First-principles data

Calculations on hexagonal trilithium phosphide [P6$_{3}$/mmc] with RS-DDH yield a calculated band gap of 1.5 eV.
Calculations on In3 Pd2 [P$\bar{3}$m1] with GGA-PBEsol yield a volume of 20 Å³/atom.
With EV93, we obtain for Al2 In1 N1 P2 [Imm2] (remark: doubtful) a hole mass (harmonic mean over directions) of 0.350 m_e.
With HSE06 hybrid DFT, we obtain for Ag2SiSe3 [C2/c] a formation energy of -0.3 eV/atom.
With HSEsol, we obtain for Ta$_{2}$GaC MAX phase (+2.4% axial strain in the [1$\bar{1}$00] direction) a volume of 14 Å³/atom.
With HSE06 hybrid DFT, we obtain for K1 Li2 Sb1 [R$\bar{3}$m] a calculated smallest direct gap of 1.182 eV and a hole mass (harmonic mean over directions) of 0.322 m_e.
Calculations on Cd6 S5 Se1 [C2/m] with HSE06 hybrid DFT yield a calculated smallest direct gap of 0.946 eV.
With SOGGA, we obtain for Bi1 La1 Li2 S2 Se2 [P2/m] (remark: doubtful: it includes the strain energy of another functional's geometry) an energy of mixing from Li2LaBiSe4 and Li2LaBiS4 in the P2/m structure of 21.03 meV/atom.
With SevenNet-l3i5 (machine-learned potential), we obtain for ordered Mg$_{0.5}$Zn$_{3.5}$SO$_{3}$ [P3m1] a volume of 14 Å³/atom.
Calculations on Ba2 Mg2 O1 P2 [P6$_{3}$/mmc] with GGA-PBEsol yield a hole mass (harmonic mean over directions) of 0.546 m_e, a shear modulus (Hill average) of 32.88 GPa, a Young's modulus (Hill average) of 82.74 GPa, an elastic constant C11 of 102.3 GPa and an elastic constant C12 of 53.82 GPa.
Calculations on rutile-type ruthenium oxide (strained +1.8% in shear between [110] and [001]) with r2SCAN meta-GGA yield a Drude plasma energy (mean over directions) of 3.422 eV, a resistivity times mean free path, ρλ (mean over directions) of 13.85 10⁻¹⁶ Ω m², an energy relative to the unstrained cell of 1.286 meV/atom and a shear stress of 2.203 GPa. In the lab, unstrained RuO2 (P42/mnm) shows a plasma energy of 5.22 eV (Drude term of Drude-Lorentz fit, bulk).
With GGA-PBEsol, we obtain for SnHfSiGeO7 [P1] a static dielectric constant of 20.
With r2SCAN meta-GGA, we obtain for MgB2SiN4 [I-42m] a volume of 8 Å³/atom.
Calculations on RuAgO4 [I-4] with MACE-MPA-0 (machine-learned potential) yield a lowest optical phonon at the zone centre (negative if imaginary) of 57.26 cm⁻¹.
Calculations on Ga1 Mg1 Ti1 Zn1 [Pmmm] with HSEsol yield a volume of 16 Å³/atom.
Calculations on Al3 Ir2 Pd1 [P4/mmm] with PET-OMat-S (machine-learned potential) yield a formation energy of -0.9 eV/atom.